{"formula": "InGaZnO4", "sg": "P2/m", "case": "Zn vacancy, Ga and Zn ordered in rows, charge -1, spin 1/2, about Cs symmetry, nucleus: In with 6 O at 2.13 to 2.23 Å, 2.21 Å from the atom with the most spin, mean of 2 alike", "xc": "DD-PBE0 on HSE06 geometries", "remark": "this charge is never the stable one", "¹¹⁵In nuclear quadrupole coupling constant [MHz]": 191, "local spin population from Voronoi analysis [electrons]": -0.006}
{"formula": "bixbyite In2O3", "sg": "Ia-3", "case": "Mg–vacancy complex (Mg_In–V_O), charge +2, spin 1/2, on the In site with 6 O at a mean 2.19 Å, about C1 symmetry, nucleus: In with 6 O at 2.17 to 2.19 Å, 3.68 Å from the atom with the most spin", "xc": "r2SCAN on HSE06 geometries", "¹¹⁵In nuclear quadrupole coupling constant [MHz]": 141, "local spin population from Voronoi analysis [electrons]": -0.003}